DFT results

* monoclinic hafnia, Sr_Hf–Sc_Hf complex: HSE06 binding energy (positive if they attract) (Fermi level at mid-gap) -0.33 eV, binding energy (positive if they attract) (Fermi level at the conduction band's bottom) -0.33 eV
* monoclinic zirconium dioxide (space group P2₁/c), Ta_Zr–Sr_Zr complex: r2SCAN (remark: the host may rearrange around Sr_Zr–Ta_Zr(+1); the host may rearrange around Sr_Zr(0)) binding energy (positive if they attract) (Sr_Zr(0) + Ta_Zr(+1) → Sr_Zr–Ta_Zr(+1)) 0.11 eV